* zinc-blende GaSb (No. 216), +1% isotropic strain within the (110) plane: PBEsol mean atomic volume 29 Å³ per atom